Y2Zr2N3 (space group C2/m), neutral nitrogen vacancy | DFT-r2SCAN | ΔM_tot per vacancy: 0.00 Bohr magnetons
Sc2Mo6O21 (space group R-3) | DFT-r2SCAN | theoretical minimum direct band gap: 3.81 eV
ruthenium tetroxide (RuO4) (space group C2/c) | DFT-HSE06 | theoretical band-gap energy: 3.67 eV
MgZn4O5 (space group P21) | r²SCAN+rVV10 | mass density: 5.19 g cm⁻³ | energy relative to the most stable decomposition products: 24 meV atom⁻¹ | cohesive energy per atom: 4.19 eV per atom
K40BiCu7O16Se8 (space group Fmm2) | HSEsol | magnetic moment: 0.00 μB/atom
CaIr2Al2 (101) (space group I4/mmm) | DFT-r2SCAN | surface energy γ: 1.46 J/m^2
CsNiCu5AlGe2 (space group P3m1) | DFT-r2SCAN | modulus of rigidity: 23 GPa | Young's modulus (Y): 61 GPa
InGa4N5 (space group I-4) | DFT-r2SCAN | heat of formation: -0.51 eV per atom
Rb2HgF4 (space group Cmce) | DFT-HSE06 | theoretical band-gap energy: 3.73 eV
ScTi2N2 (011) (space group Immm) | DFT-r2SCAN | surface energy γ: 2.31 J/m^2
SiB5CP5 (01-18) (space group P3m1) | r²SCAN+rVV10 (remark: may be polar) | surface energy γ: 2.33 J/m^2
TlBa2SmO5 (space group Pnma) | DFT-HSE06 (remark: 4f levels left out) | theoretical minimum direct band gap: 2.13 eV | theoretical band gap including spin-orbit coupling: 2.05 eV
PbSnTe3 (space group Pnma) | r²SCAN+rVV10 | Wulff-averaged surface energy: 0.32 J/m^2 | Wulff area fraction of the main facet family: 46 % | Wulff shape flatness: 1.1 | elongation of the Wulff shape: 1.41 | sphericity (Wulff construction): 0.91 | nanoparticle formation energy (size 5 nm): -0.180 eV per atom
Pr3Si2 (space group R-3), (11-26) surface | DFT-PBEsol | workfunction: 2.99 eV
LiPt5Cu3 (2-1-11) (space group P-31m) | DFT-r2SCAN | surface energy γ: 1.77 J/m^2
NaInS2 (space group R-3m) | r²SCAN+rVV10 | modulus of rigidity: 35 GPa | Young's modulus (Y): 86 GPa